Calculated properties

According to r2SCAN+rVV10, KLaGeSe4 (P2_1) has a formation energy per atom of -1.38 eV/atom.